| Formula | Space group | Case | Method | Remark | Photon energy at α = 1 × 10⁴ cm⁻¹ [eV] |
|---|---|---|---|---|---|
| Cu3ScSe3 | R-3 | gap: HSE06, wavelength: 589, thickness: 500 | r²SCAN with independent particles and HSE06's gap, where absorption reaches 1 per μm | by direct transitions alone, 0.21 eV above the indirect gap | 1.99 |
| magnesium tetraphosphide | P2$_{1}$/c | gap: HSE06, wavelength: 589, thickness: 500 | r²SCAN with independent particles and HSE06's gap, where absorption reaches 1 per μm | by direct transitions alone, 0.68 eV above the indirect gap | 1.81 |
| CsAs$_{2}$Te$_{4}$ | P1 | - | r²SCAN+rVV10 with independent particles and HSE06's gap, where absorption reaches 1 per μm | by direct transitions alone, 0.33 eV above the indirect gap | 1.44 |
| W$_{2}$Y$_{5}$O$_{12}$ | C2/m | - | r²SCAN+U with independent particles and r²SCAN+U's gap, where absorption reaches 1 per μm | by direct transitions alone, 0.23 eV above the indirect gap | 1.50 |
| strontium magnesium tungstate | I4/m | gap: HSE06, wavelength: 532, thickness: 500 | r²SCAN with independent particles and HSE06's gap, where absorption reaches 1 per μm | - | 4.80 |
| MgCu$_{2}$SiTe$_{4}$ | I$\bar{4}$2m | - | r²SCAN+rVV10 with independent particles and HSE06's gap, where absorption reaches 1 per μm | by direct transitions alone, 0.13 eV above the indirect gap | 1.69 |
| Ca4Mg3H14 | P-62m | gap: G0W0, wavelength: 589, thickness: 500 | r²SCAN with independent particles and G0W0's gap, where absorption reaches 1 per μm | by direct transitions alone, 0.18 eV above the indirect gap | 5.74 |
| ScSb$_{3}$Te$_{6}$ | R$\bar{3}$m | - | r²SCAN with independent particles and HSE06's gap, where absorption reaches 1 per μm | 0.36 eV above the gap | 1.09 |
| TaNaN$_{2}$ | R$\bar{3}$m | gap: HSE06, wavelength: 589, thickness: 500 | r²SCAN with independent particles and HSE06's gap, where absorption reaches 1 per μm | by direct transitions alone, 0.65 eV above the indirect gap | 2.94 |
| Fe2TiO5 | Cmcm | - | r²SCAN+U with independent particles and r²SCAN+U's gap, where absorption reaches 1 per μm | - | 2.71 |
| HfH2Te | R3m | gap: HSE06, wavelength: 1550, thickness: 500 | r²SCAN+rVV10 with independent particles and HSE06's gap, where absorption reaches 1 per μm | by direct transitions alone, 0.53 eV above the indirect gap | 1.31 |
| ScAlB$_{2}$O$_{6}$ | R$\bar{3}$ | - | r²SCAN with independent particles and HSE06's gap, where absorption reaches 1 per μm | by direct transitions alone, 0.32 eV above the indirect gap | 6.78 |
| tribarium silicate | I4/mcm | - | r²SCAN with independent particles and HSE06's gap, where absorption reaches 1 per μm | 0.54 eV above the gap | 5.56 |
| La2Sn2O7 | Fd-3m | - | r²SCAN with independent particles and HSE06's gap, where absorption reaches 1 per μm | 0.49 eV above the gap | 4.89 |
| HoKO$_{2}$ | R$\bar{3}$m | gap: own, wavelength: 589, thickness: 500 | r²SCAN with independent particles and r²SCANh's gap, where absorption reaches 1 per μm | by direct transitions alone, 0.23 eV above the indirect gap | 5.60 |
| In$_{2}$Zn$_{3}$O$_{6}$ | P1 | - | r²SCAN with independent particles and HSE06's gap, where absorption reaches 1 per μm | - | 2.50 |